compound	symmetry	functional	result	observed
perovskite MgGeO3	Pnma, orthorhombic	r²SCAN+rVV10	formation energy -2.32 eV per atom	MgGeO3 (phase not stated): formation enthalpy = -1208.3 kJ/mol (298 K)
rhombohedral Hf2AlC	R-3m, rhombohedral	r²SCAN+rVV10	calculated band gap 0.00 eV	-